First-principles data

formula & case & functional & remark & oxygen-17 quadrupolar coupling C_Q [MHz] & EFG asymmetry parameter η \\
\hline
amorphous InGaZnO4 & O atom (neighbours Zn at 1.94 Å (which has 4 O), Zn at 1.98 Å (4 O), Zn at 2.02 Å (5 O), Zn at 2.06 Å (4 O); 3.24 Å from the defect) at an O vacancy holding one H (charge -1; as H on metal; the missing O was bonded to 2 Ga and 1 Zn; nearest metals Ga at 1.9 Å, Zn at 2.5 Å, Ga at 2.9 Å, Ga at 3.1 Å and In at 3.6 Å) & r²SCAN & such values missed their lab check; a learned potential made the glass; metals trap two of the electrons, and in HSE06 such forms are almost never as stable as charge +1; includes a lasting rearrangement of the glass; the sign means little, as η is near 1 & 2.04 & 0.91 \\